DFT results

Formula  Space group  System  Method  Remark  Specific surface energy [J/m^2]
TiPt<sub>2</sub>Cu (110) surface  P4/mmm  6.8 Å film  DFT-LDA  doubtful: it includes the strain energy of another functional's geometry  1.77